HSE06 on r²SCAN geometries predicts that an In atom (bonded to 6 O at 2.10 to 2.25 Å) in In2O3 with an amorphous structure (pristine, quenched model 4) (remark: such values missed their lab check, which had only other elements; a learned potential made the glass) has a ¹¹⁵In nuclear quadrupole coupling constant (C_Q) of 129 MHz.
LAK on r²SCAN geometries predicts that an In atom (bonded to 4 O at 2.02 to 2.09 Å) in amorphous oxide of In and Ga in the atomic ratio 3:1 (pristine, quenched model 1) (remark: such values missed their lab check, which had only other elements; a learned potential made the glass) has a ¹¹⁵In nuclear quadrupole coupling constant (C_Q) of -288 MHz.